DFT-PBEsol run on Ti₅Ta₅W₂ (C2/m), neutral Ti on the Ta site (site 1 of 3), 36 atoms per supercell finished: density of states within about 0.4 eV of the Fermi level = 1.392 states/eV per atom
HSE12s run on Ti7VC4 (R3m) finished: density of states within about 0.4 eV of the Fermi level = 0.428 states/eV per atom
GAM run on GdCo9Si2 (I41/amd) finished: density of states within about 0.4 eV of the Fermi level = 1.176 states/eV per atom, spin polarisation near the Fermi level = -60.91 %, largest spin moment on one atom = 6.611 μB
DFT-PBEsol run on Sc₄RuCu₂Ga (R3̄m), neutral vacancy on the Ga sublattice, 32 atoms per supercell finished: density of states within about 0.4 eV of the Fermi level = 0.684 states/eV per atom